Computed values

With r²SCAN+rVV10 with PBEsol's Born charges and ε∞, we obtain for the Sr5Sn4O13 member of the Ruddlesden-Popper homologous series (space group Cmc2_1, stress-free, a ≤ b (ideal Ruddlesden-Popper axes), single-domain crystal at 0 K under fixed strain) (remark: not checked against measurements) a static relative permittivity along the a axis of 16.8, a static dielectric constant along b of 16.8 and a total (ionic + electronic) dielectric constant in the c direction of 13.9.